Gd2 Ir1 O5 (space group P2_1/c) was studied in r2SCAN+rVV10 (remark: the magnetic order is undecided), where its magnetic moment per atom equals 0.12 μB per atom.

Ag1 C1 Sc1 (space group P4/mmm) was studied in r2SCAN, where its formation energy per atom equals -0.37 eV/atom.

Within r2SCAN, F2 Fe2 O5 Y2 (space group I4_1/amd) is found to have a G of 80 GPa and a modulus of elasticity of 208 GPa.

zinc gallium selenide (ZnGa2Se4) (space group P-42c) (light: 520, lifetime: 1, gap: HSE06, bands: semilocal) was studied in AMSET (on r2SCAN's bands), where its μe in the photovoltaic cell equals 281.7 cm²/Vs and its hole mobility in the cell equals 31.1 cm²/Vs.

Within r2SCAN+rVV10, As2Te3 (space group P21/c) is found to have a formation energy per atom of 0.02 eV/atom. In experiments on As2Te3 (C2/m), the formation enthalpy is -9 kcal/mol (298 K).

YFe5O8 (space group F-43m) was studied in r2SCAN, where its volume equals 11.4 Å³ per atom.

Within PBEsol, Ga2 Li4 Mg1 Ti1 (space group P-4m2) is found to have a theoretical density of 3.13 g/cm3, an energy above the convex hull of competing phases of 90 meV atom⁻¹ and a DOS(EF) of 0.29 per eV per atom.

Ag2 Co1 S3 Zn1 (space group Ima2) was studied in r2SCAN+rVV10, where its formation energy per atom equals -0.42 eV/atom.

Within r2SCAN, Bi2 O5 Ru1 (space group P2_1/c) is found to have a volume of 14.7 Å³ per atom.

Within r2SCAN+rVV10, Bi2 Mn1 S6 Sn1 (space group R3) is found to have a formation energy per atom of -0.53 eV/atom.

Ag4 Pt1 Se3 (space group P2_1/c) was studied in r2SCAN+rVV10, where its theoretical density equals 8.89 g/cm3, its energy above the convex hull of competing phases equals 54 meV atom⁻¹ and its atomisation energy per atom equals 3.52 eV/atom.

Within r2SCAN, B1 Er1 Ni4 (space group P6/mmm) is found to have a volume of 11.9 Å³ per atom.

Si1 Ti3 (space group I-4) (u: 5.1, double counting: fixed, bands: pbesol, kelvin: 600) was studied in PBEsol+DMFT at 600 K with U = 5.1 eV and a fixed double counting, paramagnetic, where its calculated paramagnetic-phase band gap from dynamical mean-field theory equals 0.0 eV, its mass renormalisation factor within DMFT equals 1.27, its Sommerfeld constant per formula unit calculated within DMFT equals 15.5 mJ/(mol K²), its maximum persistent local magnetic moment along one axis in the paramagnetic state (DMFT) equals 0.22 μ_B and its maximum root-mean-square z component of the instantaneous local moment in DMFT equals 1.68 μ_B.

In1 Mo2 Ti1 (space group Fm-3m) was studied in r2SCAN, where its theoretical density equals 8.63 g/cm3, its energy above the convex hull of competing phases equals 486 meV atom⁻¹, its atomisation energy per atom equals 4.29 eV/atom and its DOS(EF) equals 1.06 per eV per atom.

Within HSE06 with spin-orbit coupling, Ba3 Pb2 Ra2 Te4 (space group R-3m) is found to have a HSE06 direct–fundamental gap difference including SOC of 0.10 eV, a HSE06 energy gap without minus with spin-orbit interaction of -0.37 eV and a non-SOC HSE06 bandgap of 0.00 eV.

Within r2SCAN, the (10-11) surface of TiWN2 (space group P63/mmc) is found to have a work function Φ of 3.10 eV.